DFT results

Calculations on Y3RhAl3Ge2 (P-62m) with r2SCAN+rVV10 yield a mean atomic volume of 19.5 Å3/atom.